Calculated properties

Formula	Symmetry	System	Method	Remark	Result
Ba$_{2}$Ge$_{2}$AsP$_{3}$	C2	+0.8% uniaxial strain along [001]	M11	-	computed smallest direct gap 5.126 eV
C$_{2}$As$_{2}$F$_{12}$N$_{2}$Te$_{4}$	P2$_{1}$/c	at 8 GPa	r2SCAN+D3(BJ)	-	longest distance from C to its first shell of neighbours 1.155 Å; change in volume -21.38 %
CoCrS2Br2	-	sheet, +2% uniaxial strain along a shortest lattice vector, other dimensions held	DFT-PBEsol	-	ionization energy 5.63 eV
CrPt	P4/mmm	-3% uniaxial strain along [001], other dimensions held	DFT-PBEsol	doubtful	energy relative to the unstrained cell 18.38 meV/atom
Pd$_{8}$Se$_{7}$S	P1	at 3 GPa	DFT-PBEsol	-	volume 18.7 Å³ per atom
MnFeCoNi	R3m	+4.5% biaxial strain in the (0001) plane	PET-OMat-S (machine-learned potential)	-	volume 11.6 Å³ per atom
LiZnBN$_{2}$	I-4m2	-	DFT-PBEsol	without LO-TO splitting	highest zone-center phonon 1705 cm⁻¹
Fr$_{3}$HBr$_{2}$	P-3m1	-	DFT-PBEsol	-	electron effective mass 0.40 electron masses
In$_{4}$NP$_{2}$As	P3m1	-	SG4	-	volume 23.3 Å³ per atom
CFN	Imm2	at 1 GPa	DFT (LDA)	-	computed band gap 5.58 eV
CsAgCdSe$_{2}$	I-4m2	on the lattice of CsAgCdTe2	rev-vdW-DF2	-	median energy of the optical transitions 3.855 eV
NiPb$_{4}$	P3$_{1}$21	-	optB86b-vdW	-	density of states within about 0.4 eV of the Fermi level 0.534 states/eV per atom